Within transition-state theory on optB88-vdW//r2SCAN+rVV10, the reaction Ru(EtCp)(NC4H4) → Ru(EtCp)* + NC4H4* (Ru(EtCp)(NC4H4) = (ethylcyclopentadienyl)(pyrrolyl)ruthenium) at a full inhibitor layer of bis(dimethylamino)dimethylsilane (bound by SiMe2(NMe2)2 → SiC6H17N2* + ½ H2; 1.9 per nm²), less one molecule per cell, on bare ruthenium(0001) (1.57 nm² cell, gas at 10 Pa) (remark: not checked against measurements; an unconfirmed saddle; with estimated vibrations) is found to have an Arrhenius activation energy of the reaction from the adsorbed state at 250 °C of 1.42 eV, a log10 of the first-order rate constant for reaction of the adsorbed species, in s⁻¹, at 250 °C of -0.6, a log k$_b$ (base 10, backward reaction, s⁻¹) at 250 °C of -9.4 and a lg of the reactive collision probability at the surface at 250 °C of -3.2.

The reaction O-H* + HfI4 → O-HfI3* + HI on amorphous MoO$_3$ with an OH density of 4.1 nm⁻², as a model of native Mo oxide (1.46 nm² cell, gas at 10 Pa) was studied in transition-state theory on rev-vdW-DF2//r2SCAN+rVV10 (remark: this method missed its lab check on sticking probabilities; includes a rearrangement of the surface; one patch of a glass that a learned potential made), where its Arrhenius activation energy of the reaction from the adsorbed state at 250 °C equals 0.48 eV and its log10 of the first-order rate constant for reaction of the adsorbed species, in s⁻¹, at 250 °C equals 9.0.

Within transition-state theory on r2SCAN+rVV10, the reaction [C4H10O3P]* + Mo(cht)(CO)3 → [C4H10O3P]Mo(cht)(CO)2* + CO (Mo(cht)(CO)3 = tricarbonyl(cycloheptatriene)molybdenum) at a full inhibitor layer of butylphosphonic acid (bound by BuPO3H2 + OH* → PC4H10O3* + H2O; 3.4 per nm²) on amorphous SiO$_2$ film surface with an areal OH density of 4.1/nm² (1.45 nm² cell, gas at 10 Pa) (remark: not checked against measurements; a spectator ligand has slipped on or left its metal; an unconfirmed saddle; one patch of a glass that a learned potential made; the slab has a lower form; with estimated vibrations) is found to have an Arrhenius activation energy of the reaction from the adsorbed state at 250 °C of 1.68 eV, a log10 of the prefactor of the reaction from the adsorbed state in s⁻¹ at 250 °C of 12.6, a log10 of the first-order rate constant for reaction of the adsorbed species, in s⁻¹, at 250 °C of -3.6, a log k$_b$ (base 10, backward reaction, s⁻¹) at 250 °C of 8.6 and a lg of the reactive collision probability at the surface at 250 °C of -17.1.

Within transition-state theory on r2SCAN+rVV10, the reaction iPrOH → OiPr* + H* (by O-H scission; iPrOH = isopropanol) on bare molybdenum(110) (1.12 nm² cell, gas at 10 Pa) (remark: this method missed its lab check on sticking probabilities) is found to have an Arrhenius activation energy of the reaction from the adsorbed state at 250 °C of 0.14 eV, a log10 of the prefactor of the reaction from the adsorbed state in s⁻¹ at 250 °C of 13.0, a log10 of the first-order rate constant for reaction of the adsorbed species, in s⁻¹, at 250 °C of 11.6, a log k$_b$ (base 10, backward reaction, s⁻¹) at 250 °C of -4.9 and a lg of the reactive collision probability at the surface at 250 °C of 0.0.

The reaction O-H* + MoO2Br2 → O-MoO2Br* + HBr at a full inhibitor layer of bis(dimethylamino)dimethylsilane (bound by SiMe2(NMe2)2 + H* → SiC4H12N* + C2H7N; 1.8 per nm²) on amorphous Al2O3 with 7.2 OH per nm² (1.11 nm² cell, gas at 10 Pa) was studied in transition-state theory on HSE06-D3(BJ)//r2SCAN+rVV10 (remark: not checked against measurements; an unconfirmed saddle; one patch of a glass that a learned potential made; the slab has a lower form; with estimated vibrations), where its Arrhenius activation energy of the reaction from the adsorbed state at 400 °C equals 0.98 eV, its log10 of the first-order rate constant for reaction of the adsorbed species, in s⁻¹, at 400 °C equals 5.9 and its lg of the reactive collision probability at the surface at 400 °C equals -0.8.

The reaction N-H* + HfCp(OMe)3 → N-Hf(C5H5)(OMe)2* + MeOH (HfCp(OMe)3 = (cyclopentadienyl)trimethoxohafnium) on amorphous Si3N4 with 4.3 NH2 and 4.3 NH per nm² (1.16 nm² cell, gas at 10 Pa) was studied in transition-state theory on r2SCAN+rVV10 (remark: this method missed its lab check on sticking probabilities; its edge-sharing tetrahedra may be unusually reactive; one patch of a glass that a learned potential made; the slab has a lower form), where its Arrhenius activation energy of the reaction from the adsorbed state at 250 °C equals 0.59 eV, its log10 of the prefactor of the reaction from the adsorbed state in s⁻¹ at 250 °C equals 13.3, its log10 of the first-order rate constant for reaction of the adsorbed species, in s⁻¹, at 250 °C equals 7.6, its log k$_b$ (base 10, backward reaction, s⁻¹) at 250 °C equals 12.9 and its lg of the reactive collision probability at the surface at 250 °C equals -3.9.

Within transition-state theory on r2SCAN+rVV10, the reaction HfCp(NMe2)3 → C11H22HfN3* + H* (by C-H scission; HfCp(NMe2)3 = (cyclopentadienyl)tris(dimethylamido)hafnium) at a full inhibitor layer of trimethoxy(phenyl)silane (bound by SiPh(OMe)3 → SiC9H13O3* + ½ H2; 1.3 per nm²) on bare tungsten(110) (1.48 nm² cell, gas at 10 Pa) (remark: not checked against measurements; with estimated vibrations) is found to have an Arrhenius activation energy of the reaction from the adsorbed state at 250 °C of 0.65 eV, a log10 of the prefactor of the reaction from the adsorbed state in s⁻¹ at 250 °C of 8.2, a log10 of the first-order rate constant for reaction of the adsorbed species, in s⁻¹, at 250 °C of 2.0 and a lg of the reactive collision probability at the surface at 250 °C of -6.9.

Within transition-state theory on optB88-vdW//r2SCAN+rVV10, the reaction O-H* + MoO2Cl2 → O-MoO2Cl* + HCl at a full inhibitor layer of bis(dimethylamino)dimethylsilane (bound by SiMe2(NMe2)2 + H* → SiC4H12N* + C2H7N; 3.1 per nm²) on amorphous Ta2O5 with 4.7 OH per nm² (1.27 nm² cell, gas at 10 Pa) (remark: not checked against measurements; an unconfirmed saddle; one patch of a glass that a learned potential made; the slab has a lower form; with estimated vibrations) is found to have an Arrhenius activation energy of the reaction from the adsorbed state at 400 °C of 1.45 eV, a log10 of the first-order rate constant for reaction of the adsorbed species, in s⁻¹, at 400 °C of 2.3, a log k$_b$ (base 10, backward reaction, s⁻¹) at 400 °C of 12.5 and a lg of the reactive collision probability at the surface at 400 °C of -9.0.

Within transition-state theory on r2SCAN+rVV10, the reaction BuSH → SBu* + H* (by S-H scission; BuSH = butanethiol) on pristine TiC(100) (1.21 nm² cell, gas at 10 Pa) (remark: this method missed its lab check on sticking probabilities) is found to have an Arrhenius activation energy of the reaction from the adsorbed state at 250 °C of 0.21 eV, a log10 of the prefactor of the reaction from the adsorbed state in s⁻¹ at 250 °C of 12.6, a log10 of the first-order rate constant for reaction of the adsorbed species, in s⁻¹, at 250 °C of 10.6, a log k$_b$ (base 10, backward reaction, s⁻¹) at 250 °C of 4.1 and a log10(forward TOF / s⁻¹) at 250 °C, without the back reaction of 4.4.

Within transition-state theory on optB88-vdW//r2SCAN+rVV10, the reaction O-H* + RuCp2 → O-Ru(C5H5)* + CpH (RuCp2 = bis(cyclopentadienyl)ruthenium) on hydroxylated ZrO$_2$(-111) in the monoclinic phase, with 4.5 bridging OH/nm² (1.33 nm² cell, gas at 10 Pa) (remark: r2SCAN+rVV10 missed its lab check on sticking probabilities) is found to have an Arrhenius activation energy of the reaction from the adsorbed state at 250 °C of 1.76 eV, a log10 of the first-order rate constant for reaction of the adsorbed species, in s⁻¹, at 250 °C of -4.7, a log k$_b$ (base 10, backward reaction, s⁻¹) at 250 °C of 7.3 and a lg of the reactive collision probability at the surface at 250 °C of -13.8.

The reaction O-H* + HfCl4 → O-HfCl3* + HCl at a full inhibitor layer of acetic acid (bound by AcOH + OH* → C2H3O2* + H2O; 5.6 per nm²), less one molecule per cell, on OH-covered Cu$_2$O(100) (5.6 bridging OH per nm²), a model for native Cu oxide (1.43 nm² cell, gas at 10 Pa) was studied in transition-state theory on HSE06-D3(BJ)//r2SCAN+rVV10 (remark: not checked against measurements; an unconfirmed saddle; with estimated vibrations), where its Arrhenius activation energy of the reaction from the adsorbed state at 250 °C equals 1.35 eV, its log10 of the first-order rate constant for reaction of the adsorbed species, in s⁻¹, at 250 °C equals 0.1 and its lg of the reactive collision probability at the surface at 250 °C equals -0.6.

Within transition-state theory on rev-vdW-DF2//r2SCAN+rVV10, the reaction MoCl5 → MoCl4* + Cl* at a full inhibitor layer of CF3COOH (bound by CF3COOH → C2O2F3* + ½ H2; 5.6 per nm²) on pristine TiN(100) (1.78 nm² cell, gas at 10 Pa) (remark: not checked against measurements; from a constrained structure, not a true saddle; with estimated vibrations) is found to have an Arrhenius activation energy of the reaction from the adsorbed state at 400 °C of 3.05 eV, a log10 of the first-order rate constant for reaction of the adsorbed species, in s⁻¹, at 400 °C of -12.0 and a lg of the reactive collision probability at the surface at 400 °C of -27.8.

The reaction [C4H10N]* + HfCp(NMe2)3 → NMe2* + [C4H10N]Hf(C5H5)(NMe2)2 (HfCp(NMe2)3 = (cyclopentadienyl)tris(dimethylamido)hafnium) at a full inhibitor layer of butylamine (bound by BuNH2 → C4H10N* + ½ H2; 6.1 per nm²) on bare copper(111) (1.48 nm² cell, gas at 10 Pa) was studied in transition-state theory on optB88-vdW//r2SCAN+rVV10 (remark: not checked against measurements; a surface atom is drawn up, over an unknown barrier; an inhibitor lifts off the surface, over an unknown barrier; from a constrained structure, not a true saddle; with estimated vibrations), where its Arrhenius activation energy of the reaction from the adsorbed state at 250 °C equals 2.63 eV, its log10 of the first-order rate constant for reaction of the adsorbed species, in s⁻¹, at 250 °C equals -12.6 and its lg of the reactive collision probability at the surface at 250 °C equals -26.4.

Within transition-state theory on HSE06-D3(BJ)//r2SCAN+rVV10, the reaction MoCl5 → MoCl4* + Cl* at a full inhibitor layer of aniline (bound by aniline + OH* → C6H6N* + H2O; 3.6 per nm²) on wurtzite-structure (B4) CoO(0001) with 5.7 bridging OH per nm², standing in for the native oxide of cobalt (1.40 nm² cell, gas at 10 Pa) (remark: not checked against measurements; from a constrained structure, not a true saddle; its electronic state is in doubt; the adsorbed precursor is ionized, so this holds only at about one per cell; the rate leaves out the wait in a deeper state, so may be far too fast; the top may be a constrained point on the way into the layer; with estimated vibrations) is found to have an Arrhenius activation energy of the reaction from the adsorbed state at 400 °C of 0.79 eV, a log10 of the first-order rate constant for reaction of the adsorbed species, in s⁻¹, at 400 °C of 6.6 and a log10(forward TOF / s⁻¹) at 400 °C, without the back reaction of 4.1.

Within transition-state theory on r2SCAN+rVV10, the reaction O-[C3H9Si]* + Ru(EtCp)2 → O-Ru(EtCp)* + [C3H9Si]EtCp (Ru(EtCp)2 = bis(ethylcyclopentadienyl)ruthenium) at a full inhibitor layer of (dimethylamino)trimethylsilane (bound by SiMe3(NMe2) + H* → SiC3H9* + C2H7N; 3.4 per nm²) on Si(100)-(2×1) with one Si–OH and one Si–H per dimer and all Si–OH sites along the same edge of the row (1.18 nm² cell, gas at 10 Pa) (remark: not checked against measurements; crowded by its periodic images; from a constrained structure, not a true saddle; with estimated vibrations) is found to have an Arrhenius activation energy of the reaction from the adsorbed state at 250 °C of 6.83 eV, a log10 of the prefactor of the reaction from the adsorbed state in s⁻¹ at 250 °C of 11.1 and a log10 of the first-order rate constant for reaction of the adsorbed species, in s⁻¹, at 250 °C of -54.7.

Within transition-state theory on optB88-vdW//r2SCAN+rVV10, the reaction [C4H9S]* + MoO2Cl2 → Cl* + [C4H9S]MoO2Cl at a full inhibitor layer of butanethiol (bound by BuSH → C4H9S* + H*; 0.8 per nm²) on bare a-HfO$_2$ (1.19 nm² cell, gas at 10 Pa) (remark: not checked against measurements; an unconfirmed saddle; one patch of a glass that a learned potential made; with estimated vibrations) is found to have an Arrhenius activation energy of the reaction from the adsorbed state at 400 °C of 1.29 eV, a log10 of the first-order rate constant for reaction of the adsorbed species, in s⁻¹, at 400 °C of 3.6 and a lg of the reactive collision probability at the surface at 400 °C of 0.0.

Within transition-state theory on optB88-vdW//r2SCAN+rVV10, the reaction O-H* + RuO4 → O-RuO3(OH)* on 4H-SiC(0001), with one OH on each top Si atom (0.98 nm² cell, gas at 10 Pa) (remark: r2SCAN+rVV10 missed its lab check on sticking probabilities; a higher saddle may lie on the way; an electron probably moves on adsorption; on the hexagonally stacked one of this polytype's two terraces; the path was followed in a higher electronic state) is found to have an Arrhenius activation energy of the reaction from the adsorbed state at 250 °C of 1.27 eV, a log10 of the first-order rate constant for reaction of the adsorbed species, in s⁻¹, at 250 °C of -0.6 and a log10(forward TOF / s⁻¹) at 250 °C, without the back reaction of -8.8.

The reaction O-H* + TiCl4 → O-TiCl3* + HCl at a full inhibitor layer of butanethiol (bound by BuSH + OH* → C4H9S* + H2O; 2.7 per nm²) on amorphous TiO$_2$ film surface with an areal OH density of 4.1/nm² (1.46 nm² cell, gas at 10 Pa) was studied in transition-state theory on ωB97M-V//r2SCAN+rVV10 (remark: not checked against measurements; an unconfirmed saddle; one patch of a glass that a learned potential made; with estimated vibrations), where its Arrhenius activation energy of the reaction from the adsorbed state at 250 °C equals 1.03 eV, its log10 of the first-order rate constant for reaction of the adsorbed species, in s⁻¹, at 250 °C equals 3.1, its log k$_b$ (base 10, backward reaction, s⁻¹) at 250 °C equals 12.5 and its lg of the reactive collision probability at the surface at 250 °C equals 0.0.

The reaction AcOH → OAc* + H* (by O-H scission; AcOH = acetic acid) on bare platinum(111) (1.07 nm² cell, gas at 10 Pa) was studied in transition-state theory on rev-vdW-DF2//r2SCAN+rVV10 (remark: this method missed its lab check on sticking probabilities; its electronic state is in doubt), where its Arrhenius activation energy of the reaction from the adsorbed state at 250 °C equals 0.48 eV, its log10 of the first-order rate constant for reaction of the adsorbed species, in s⁻¹, at 250 °C equals 7.8, its log k$_b$ (base 10, backward reaction, s⁻¹) at 250 °C equals 8.3 and its lg of the reactive collision probability at the surface at 250 °C equals -3.0.

Within transition-state theory on rev-vdW-DF2//r2SCAN+rVV10, the reaction MoCl5 → MoCl5* (between the inhibitors) at a full inhibitor layer of acetylacetone (enol) (bound by Hacac → C5H7O2* + ½ H2; 2.7 per nm²) on bare Co(0001) (1.47 nm² cell, gas at 10 Pa) (remark: not checked against measurements; each molecule is taken to wait as the bound ion; from a constrained structure, not a true saddle; the adsorbed precursor is ionized, so this holds only at about one per cell; the inhibitors move aside, over an unknown barrier; the top may be a constrained point on the way into the layer; with estimated vibrations) is found to have an Arrhenius activation energy of the reaction from the adsorbed state at 400 °C of 1.60 eV, a log10 of the first-order rate constant for reaction of the adsorbed species, in s⁻¹, at 400 °C of 0.5 and a log10(forward TOF / s⁻¹) at 400 °C, without the back reaction of -4.5.

Within transition-state theory on optB88-vdW//r2SCAN+rVV10, the reaction Mo(C6H6)2 → C12H11Mo* + H* (by C-H scission) on bare C54-TiSi$_2$(001) slab (1.57 nm² cell, gas at 10 Pa) (remark: r2SCAN+rVV10 missed its lab check on sticking probabilities; a lower, reacted state exists; the saddle may be that of another motion; the slab has a lower form) is found to have an Arrhenius activation energy of the reaction from the adsorbed state at 250 °C of 1.39 eV, a log10 of the first-order rate constant for reaction of the adsorbed species, in s⁻¹, at 250 °C of -0.6 and a log k$_b$ (base 10, backward reaction, s⁻¹) at 250 °C of -18.2.

Within transition-state theory on HSE06-D3(BJ)//r2SCAN+rVV10, the reaction O-H* + MoO2Cl2 → O-MoO2Cl* + HCl at a full inhibitor layer of acetic acid (bound by AcOH + OH* → C2H3O2* + H2O; 3.4 per nm²), less one molecule per cell, on amorphous WO$_3$ with an OH density of 4.1 nm⁻², as a model of native W oxide (1.46 nm² cell, gas at 10 Pa) (remark: not checked against measurements; one patch of a glass that a learned potential made; with estimated vibrations) is found to have an Arrhenius activation energy of the reaction from the adsorbed state at 400 °C of 1.14 eV, a log10 of the first-order rate constant for reaction of the adsorbed species, in s⁻¹, at 400 °C of 4.7, a log k$_b$ (base 10, backward reaction, s⁻¹) at 400 °C of 10.8 and a lg of the reactive collision probability at the surface at 400 °C of -5.5.